Computed values

Task: estimate the rev-vdW-DF2 result for the reaction Ru(dmbd)(CO)3* → Ru(CH3C(CH2)C(CH2)CH2)(CO)3* + H* on Al-terminated RuAl(100) precovered with 4.3 C2H5 per nm² (1.61 nm² cell, dmbd: 2,3-dimethylbutadiene) (remark: this method missed its lab check on clean surfaces' barriers).
Answer: activation energy from the adsorbed reactant 1.81 eV and apparent activation barrier, referenced to the gas-phase reactant 1.25 eV

Q: What does harmonic transition-state theory on RPBE//rev-vdW-DF2 give for the cleavage reaction N2H4(a) → 2 NH2(a) on the N(CH3)2-covered Mo(110) facet (4.5 N(CH3)2 per square nanometre) (simulation cell of 1.12 nm² in the surface plane) (remark: the barrier may be too high, as the path starts above the reactants' lowest state; the layer rearranges into a higher form than its reference, and a lower one may exist; any barrier to entering the layer is left out)?
A: The log10 of the unblocked reaction probability per gas-surface encounter at 300 °C (no blocking by the layer) is -16.2.

Q: What does HSE06 give for a Cr-for-Al substitution (Cr(Al)) in α-aluminum oxide [No. 167] (charge +2, spin 1/2, about C1 symmetry, nucleus: O with 1 Cr at 1.78 Å and 3 Al at 1.92 to 2.16 Å, 1.78 Å from the atom with the most spin)?
A: The ¹⁷O HFC principal value A_ii (lowest in magnitude) is 4.92 MHz, the intermediate-magnitude principal value of the ¹⁷O hyperfine tensor is -21.7 MHz, the ¹⁷O principal hyperfine coupling constant (largest in magnitude) is 29.1 MHz and the core correction A_1c to the ¹⁷O Fermi-contact hyperfine coupling is -3.81 MHz.

Task: estimate the r2SCAN+rVV10 result for the etch step (*NH)2(*O)SiF + HCl(g) → (*NH)2SiClF + *OH (HCl breaking the Si-O back bond) on amorphous Si2N2O with 1.7 NH2, 3.4 OH and 3.4 NH per nm² (at the Si that starts bonded to F at 1.59, O at 1.64, N at 1.69 and N at 1.71 Å, whose 1.64 Å bond breaks, 1.18 nm² cell) (remark: its edge-sharing tetrahedra may be unusually reactive; one patch of a glass that a learned potential made; one site of one small amorphous model; the surface is metastable, as it has a lower form).
Answer: zero-point vibrational energy (ZPVE) contribution to the reaction energy from isolated reactants to product 0.10 eV

Task: estimate the r2SCAN ΔSCF on r2SCAN+rVV10 geometries result for a C atom (in C9H21O3Ti; bonded to 3 H and C; one of 6 alike) of the adsorbed product of the step O-H* + Ti(OiPr)4 → O-Ti(OiPr)3* + iPrOH on hydroxylated monoclinic ZrO2 (001) facet with 7.5 μ-OH groups per nm² (adsorbed at an areal density of 0.93/nm²) (remark: its lab check passed, but had no case like this; the product may have lower forms).
Answer: BE(C 1s) relative to E_vac of the surface prior to adsorption (single-line experimental calibration) 289.70 eV

Q: What does HSE06 give for an In atom (bonded to 4 O at 2.06 to 2.35 Å and 1 In at 2.82 Å; 2.0 Å from the defect's centre; 3.8 Å into the amorphous In3GaZn2O8 from the interface) at an O vacancy (charge 0; 4.0 Å into the amorphous In3GaZn2O8 from the interface) in a stack of a-HfO2 on a-In3GaZn2O8 (remark: one small model of the interface; includes a wider rearrangement of the stack; atoms move off their sites; the defect has rebonded away from its first site)?
A: The ground-state intrinsic atomic orbital charge q_IAO of In is 0.89 e.

Task: estimate the r2SCAN ΔSCF result for an In atom (with a share of the trapped electrons; neighbours O at 2.14, 2.22, 2.23 and 2.26 Å; nearest metal Zn at 2.63 Å; 4.28 Å from the defect) at interstitial H (charge -1; as a hydroxyl; nearest metals Zn at 2.3 Å, Zn at 2.7 Å, Zn at 2.7 Å, Ga at 2.8 Å and In at 2.8 Å) in amorphous In-Ga-Zn-O (In:Ga:Zn = 1:1:4) (remark: not checked against measurements; a learned potential made the glass; metals trap two of the electrons, and in HSE06 such forms are almost never as stable as charge +1; includes a lasting rearrangement of the glass; without the cell's charged background, about 0.2 eV higher per unit of positive charge).
Answer: In 3d core-level shift (CLS) from the mean In binding energy in the pristine film -0.34 eV

Q: What does r2SCAN+rVV10 give for Ba,Ta-codoped polar orthorhombic HfO2 (Pca2₁) with 6.25% Ba and 12.5% Ta on the cation sites (zero pressure, single Hf26Ta4Ba2O64 SQS realization, lowest switching path found with all atoms free to move independently, 32 f.u.)?
A: The volume per cation at the transition state is 34.19 Å3 and the computed band-gap energy (at the transition state) is 3.9 eV.

Q: What does DLPNO-CCSD(T)/CBS//B3LYP-D4 plus ωB97M-V/SMD solvation give for aqueous HF2⁻ attack on the Si-H bond of SiH2(SiH3)-H, a cluster model of silicon, in the presence of NH4⁺ (associative reaction path, 1 M etchant as a preformed complex, 3 added explicit waters) (remark: this method missed its lab check; the change with temperature is unreliable)?
A: The decadic logarithm of the Eyring–Polanyi rate per bond in s⁻¹ at 80 °C with the pre-formed etchant complex at 1 mol dm⁻³ is -1.1.

Task: estimate the RPBE//rev-vdW-DF2 result for the surface reaction SiH3N(CH3)2_ad → SiH2N(CH3)2_ad + H_ad on Si-terminated NbSi2(10-12) in the presence of 6.5 coadsorbed Br per nm² (simulation cell of 1.53 nm² in the surface plane) (remark: the surface itself rearranges; the layer rearranges into a higher form than its reference, and a lower one may exist; getting through the layer probably has a higher barrier; the reactant is unbound in this method, so this means little).
Answer: activation energy from the adsorbed reactant 1.69 eV

Q: What does harmonic transition-state theory on rev-vdW-DF2 give for the reaction Co(CH3N(CH2)CH2CH2N(CH3)CH3)* → Co* + CH3N(CH2)CH2CH2N(CH3)CH3* on Al/Co-terminated CoAl(110) precovered with 4.4 AlCl per nm² (simulation cell of 0.91 nm² in the surface plane) (remark: this method missed its lab check on clean surfaces' barriers; a lower path may have been missed; DFT didn't follow the whole path)?
A: The decadic logarithm of the forward rate coefficient in s⁻¹ at 200 °C is -1.0, the decadic logarithm of the forward rate coefficient in s⁻¹ at 300 °C is 1.4, the decadic logarithm of the forward rate coefficient in s⁻¹ at 400 °C is 3.1 and the 300 °C reverse rate constant per site at unit coverages, log10(k/s⁻¹) is 2.3.

Q: What does optB88-vdW//rev-vdW-DF2 give for the elementary step NH3(ads) + Br(ads) → NH2(ads) + HBr(ads) on C54-TiSi2(131) (Si/Ti termination, axes a < b < c) (remark: not checked against measurements)?
A: The reaction energy for separately adsorbed reactants and products is 1.79 eV.